Calculated properties

| formula | space group | method | remark | result | expt. |
|---|---|---|---|---|---|
| calcium orthosilicate | C2/c | r2SCAN | - | theoretical minimum direct energy gap 5.00 eV | - |
| potassium tetraiodoaurate(III) | P21/c | r2SCAN+rVV10 | - | theoretical minimum direct energy gap 0.48 eV; theoretical E_gap with SO coupling 0.41 eV | - |
| In2Cd3Br8 | C2/m | HSE06 | - | theoretical minimum direct energy gap 3.13 eV; theoretical E_gap with SO coupling 3.02 eV | - |
| Cs2CdZn2S4 | C2/m | HSE06 | - | theoretical minimum direct energy gap 3.18 eV; theoretical E_gap with SO coupling 3.13 eV | - |
| In2CuSeS3 | P1 | HSE06 | - | theoretical minimum direct energy gap 0.57 eV | - |
| SrTbCuTe3 | Cmcm | r2SCAN+rVV10 | 4f levels left out | theoretical minimum direct energy gap 1.07 eV; theoretical E_gap with SO coupling 0.58 eV; theoretical min. direct gap (incl. SOC) 0.89 eV | - |
| KLiAl2Cl8 | R-3 | HSE06 | - | theoretical minimum direct energy gap 7.01 eV; theoretical E_gap with SO coupling 6.95 eV | - |
| C7H7IN2O3 | P-1 | HSE06 | - | theoretical minimum direct energy gap 2.38 eV; theoretical E_gap with SO coupling 2.35 eV; theoretical min. direct gap (incl. SOC) 2.37 eV | - |
| Ce2CI2 | R-3m | HSE06 | - | theoretical minimum direct energy gap 0.79 eV | - |
| Fr2Np3O14Te2 | P-1 | HSE06 | - | theoretical minimum direct energy gap 3.43 eV | - |
| InLaBr4 | R-3m | HSE06 | - | theoretical minimum direct energy gap 3.63 eV; theoretical E_gap with SO coupling 3.52 eV | - |
| Nb2Cs5S4Cl9 | Immm | HSE06 | - | theoretical minimum direct energy gap 2.69 eV; theoretical E_gap with SO coupling 2.68 eV | - |
| Ca5SiO12P2 | P212121 | r2SCAN | - | theoretical minimum direct energy gap 5.57 eV | Ca5SiO12P2 (Pnma): optical gap = 5.16 eV (powder, diffuse reflectance) |
| TiRbIO6 | P312 | HSE06 | - | theoretical minimum direct energy gap 3.87 eV; theoretical E_gap with SO coupling 3.76 eV; theoretical min. direct gap (incl. SOC) 3.87 eV | - |
| C17H12Cl2N2O2S2 | P-1 | r2SCAN+rVV10 | - | theoretical minimum direct energy gap 2.60 eV | - |
| K2Be(SO4)2·2H2O | P21/c | HSE06 | - | theoretical minimum direct energy gap 7.23 eV; theoretical E_gap with SO coupling 7.23 eV | - |